Calculated properties

| Formula | Space group | Functional | Remark | Total magnetic moment per atom [μ_B/atom] |
|---|---|---|---|---|
| KAgCa2Cl6 | Pmc2_1 | r2SCAN+rVV10 | - | 0.00 |
| beta-magnesium molybdate | - | r2SCAN | - | 0.00 |
| CuBeBr3 | Pmna | r2SCAN+rVV10 | - | 0.00 |
| Cu2ZnSiTe4 | I-42m | HSE06+D3 | - | 0.00 |
| InGaS3 | Cmc2_1 | HSE06+D3 | - | 0.00 |
| MgCuGe | P4/nmm | r2SCAN | - | 0.00 |
| ZnGaON | Pmc21 | r2SCAN+rVV10 | - | 0.00 |
| dialuminum tritelluride (Al2Te3) | Cc | r2SCAN+rVV10 | - | 0.00 |
| Ti5Ga2C4 | R-3m | r2SCAN | - | 0.00 |
| Li3Sc(BO3)2 | P2_1/c | r2SCAN | - | 0.00 |
| Pd2Pb2Ge | Pnnm | r2SCAN+rVV10 | - | 0.00 |
| Ho2LuNi2 | P4/mbm | r2SCAN | 4f moments left out | 0.00 |